DFT results

We ran rev-vdW-DF2 on the reaction Ni(Cp)* → Ni* + (Cp)* on Ni/Si-terminated NiSi(010) (axes b < a < c) and found that its Ni-C distance in the transition state (breaking bond) is 2.64 Å, its magnitude of the transition state's imaginary frequency (rigid slab) is 138 cm-1, its net Bader charge on the adsorbate in the transition state is -1.53 e and its zero-point correction to the forward barrier is -0.06 eV.